Computed values

r2SCAN run on CrN2 (space group P-6m2, no. 187) finished: volume = 7.8 Å³/atom
r2SCAN run on Rb2TiBr4I2 (space group C2/m) finished: volume = 36.2 Å³/atom